Simulation summary

formula  theory  remark  energy of the substitutional Ti above the most stable state of Ti there [eV]  energy of the pair of substitutional Ti and a vacancy on W sites above the most stable state of Ti there [eV]  energy of the Ti interstitial or interstitialcy above the most stable state of Ti there [eV]
Ti diffusion along the Σ9 (114)[1-10] symmetric tilt grain boundary in bcc W  RPBE  the same calculation in r2SCAN missed its lab check  0.00  1.95  1.45